BaLa2Se4 [I-42d, No. 122] / r²SCAN and r²SCAN+rVV10 / electronic part of the relative permittivity (εel) 7.45 / ionic part of the relative permittivity 12.0 / RI 2.73 / linear birefringence 0.041 / normal-incidence reflectance below the band gap 0.215 / electronic dipole polarizability 32.3 Å³ per formula unit
C11H10Cl2N4OZn [Fdd2, No. 43] / r²SCAN and r²SCAN+rVV10 / electronic part of the relative permittivity (εel) 2.74 / ionic part of the relative permittivity 1.15 / RI 1.66 / linear birefringence 0.065 / normal-incidence reflectance below the band gap 0.061 / electronic dipole polarizability 30.3 Å³ per formula unit
Ag2BaF2S2Sr [P4mm, No. 99] / r2SCAN meta-GGA / electronic part of the relative permittivity (εel) 4.70 / ionic part of the relative permittivity 12.8 / RI 2.17 / linear birefringence 0.234 / normal-incidence reflectance below the band gap 0.136 / electronic dipole polarizability 21.1 Å³ per formula unit
As4Na8Ti [Fd-3m, No. 227] / HSE06 hybrid DFT / electronic part of the relative permittivity (εel) 5.73 / RI 2.39 / linear birefringence 0.000 / normal-incidence reflectance below the band gap 0.169 / electronic dipole polarizability 47.1 Å³ per formula unit
cobalt blue (Al2CoO4) / HSE06 hybrid DFT / electronic part of the relative permittivity (εel) 3.30 / RI 1.82 / linear birefringence 0.000 / normal-incidence reflectance below the band gap 0.084 / electronic dipole polarizability 6.90 Å³ per formula unit; vs expt.: refractive index = 1.74 (pigment, visible light)
Er3GaNiS7 [P6_3, No. 173] / HSE06 hybrid DFT / electronic part of the relative permittivity (εel) 6.59 / RI 2.57 / linear birefringence 0.061 / normal-incidence reflectance below the band gap 0.193 / electronic dipole polarizability 37.0 Å³ per formula unit
CaMn2P2 [P-3m1] / r²SCAN and PBEsol+U / electronic part of the relative permittivity (εel) 10.2 / ionic part of the relative permittivity 4.71 / RI 3.19 / linear birefringence 0.035 / normal-incidence reflectance below the band gap 0.274 / electronic dipole polarizability 17.5 Å³ per formula unit
AgInP2Se6 [P-31c, No. 163] / HSE06 hybrid DFT / electronic part of the relative permittivity (εel) 7.30 / RI 2.70 / linear birefringence 0.504 / normal-incidence reflectance below the band gap 0.211 / electronic dipole polarizability 39.6 Å³ per formula unit
F9Fe2Sc [P-3m1, No. 164] / HSE06 hybrid DFT / electronic part of the relative permittivity (εel) 2.26 / RI 1.50 / linear birefringence 0.002 / normal-incidence reflectance below the band gap 0.040 / electronic dipole polarizability 12.7 Å³ per formula unit
Ag2Ga2GeO6 [C2/m, No. 12] / r2SCAN meta-GGA / electronic part of the relative permittivity (εel) 4.11 / ionic part of the relative permittivity 4.56 / RI 2.03 / linear birefringence 0.031 / normal-incidence reflectance below the band gap 0.115 / electronic dipole polarizability 16.9 Å³ per formula unit
BrEuH [P4/nmm, No. 129] / r²SCAN and HSE06 / electronic part of the relative permittivity (εel) 4.28 / ionic part of the relative permittivity 5.18 / RI 2.07 / linear birefringence 0.018 / normal-incidence reflectance below the band gap 0.121 / electronic dipole polarizability 7.76 Å³ per formula unit
Mg2N3V [C2/c, No. 15] / HSE06 hybrid DFT / electronic part of the relative permittivity (εel) 6.78 / RI 2.60 / linear birefringence 0.617 / normal-incidence reflectance below the band gap 0.198 / electronic dipole polarizability 10.5 Å³ per formula unit